| crystal | symmetry | case | theory | remark | E_surf [J m⁻²] |
|---|---|---|---|---|---|
| Ba2GaSn6 | Fm-3m | (110) surface, 7.2 Å film | DFT-r2SCAN | - | 0.37 |
| Ta₂WCo₉ | P3̄m1 | (0001) surface plane, 6.2-Å-thick slab | EAM (force field) | - | 2.16 |
| Fe₂Pd₈Al | C2/m | (100) surface plane, 19.8-Å-thick slab | PET-OMat-S (machine-learned potential) | - | 1.66 |
| Zr4NbPd3 | P4/mmm | (110) surface, 12.0 Å film | SG4 | doubtful: it includes the strain energy of another functional's geometry | 1.80 |
| WGeAs | C2/m | (010) surface plane, 9.8-Å-thick slab | DFT-r2SCAN | - | 1.80 |
| Nb2W2Mo | Fmm2 | (010) surface, 6.8 Å film | DFT-HSE06 | doubtful: it includes the strain energy of another functional's geometry | 3.20 |
| TiFe3Al2 | P4/mmm | (101) surface, 10.9 Å film | PET-OMat-S (machine-learned potential) | - | 2.31 |
| TaNbC₂ | I4₁/amd | (101) surface plane, 11.9-Å-thick slab | r2SCAN+SOC | - | 2.34 |
| TiTa | Cmmm | (100) surface, 9.3 Å film | DFT-r2SCAN | doubtful: the cells may differ in a second way, such as a distortion that only some of them made, so their differences needn't come from the stated change | 2.21 |
| NiFe2Se4 | C2/m | (001) surface, 5.2 Å film | DFT-r2SCAN | doubtful: it includes the strain energy of another functional's geometry | 0.72 |
| Sc₃HfPd₄ | R3̄m | (112̄0) surface plane, 11.6-Å-thick slab | DFT-PBEsol | - | 1.40 |
| Y2ZnIn | P4/mmm | (110) surface, 5.1 Å film | DFT-HSE06 | doubtful: it includes the strain energy of another functional's geometry | 1.12 |
| AuSbS₂ | P1̄ | (010) surface plane, 11.6-Å-thick slab | DFT-HSE06 | doubtful: it includes the strain energy of another functional's geometry | 0.34 |
| ScPtNiSn | F-43m | (110) surface, 4.5 Å film | DFT-PBEsol | - | 1.24 |
| AuAl₈ | I4/mmm | (100) surface plane, 8.5-Å-thick slab | GAM | - | 1.84 |
| HfNi2Si2 | I4/mmm | (100) surface, 7.4 Å film | DFT-r2SCAN | - | 2.45 |
| MnNiSn | P6₃/mmc | (112̄0) surface plane, 4.3-Å-thick slab | PET-OMat-S (machine-learned potential) | - | 1.03 |
| Ba3Ag2Sn2 | C2/m | (010) surface, 9.9 Å film | DFT-PBEsol | - | 0.63 |
| Sc4Au3Ge | R-3m | (10-10) surface, 4.1 Å film | PET-MAD-S 1.6 (machine-learned potential) | - | 1.31 |
| CaRh₂GaSi | I4mm | (100) surface plane, 8.2-Å-thick slab | MS0 | doubtful: it includes the strain energy of another functional's geometry | 1.76 |
| MgCd₂Te₃ | Cmc2₁ | (110) surface plane, 9.0-Å-thick slab | PET-MAD-S 1.6+D3(BJ) (machine-learned potential) | - | 0.39 |
| potassium pentaselenide | C2/m | (110) surface plane, 12.3-Å-thick slab | PET-MAD-S 1.6 (machine-learned potential) | - | 0.16 |
| SrPdP | P-6m2 | (11-20) surface, 10.2 Å film | MS-PBEl | doubtful: it includes the strain energy of another functional's geometry | 0.98 |
| Al₂TeSe₄ | I4/m | (100) surface plane, 11.2-Å-thick slab | r2SCAN+D4 | doubtful: it includes the strain energy of another functional's geometry | 0.33 |
| NiAg2Zn5 | I4/mmm | (100) surface, 4.0 Å film | GAM | doubtful: it includes the strain energy of another functional's geometry | 1.00 |
| Zr4WZn3 | P4/mmm | (110) surface, 9.5 Å film | MACE-MPA-0 (machine-learned potential) | - | 1.74 |
| YNi₂Cu | R3̄m | (112̄0) surface plane, 4.0-Å-thick slab | DFT-r2SCAN | - | 1.71 |
| Sc₄TiIr₅ | P4/mmm | (110) surface plane, 8.7-Å-thick slab | PET-OMAD-S (machine-learned potential) | - | 2.00 |
| K₂VBr₆ | C2/m | (001) surface plane, 17.8-Å-thick slab | DFT-r2SCAN | - | 0.08 |
| PdHg | P213 | (001) surface, 5.2 Å film | WC | doubtful: it includes the strain energy of another functional's geometry | 1.25 |
| CrIr | P6̄m2 | (112̄0) surface plane, 6.6-Å-thick slab | DFT (LDA) | doubtful: it includes the strain energy of another functional's geometry | 3.57 |
| LiTl₂TiCl₆ | R3̄ | (101̄0) surface plane, 8.0-Å-thick slab | DFT (LDA) | doubtful: it includes the strain energy of another functional's geometry | 0.49 |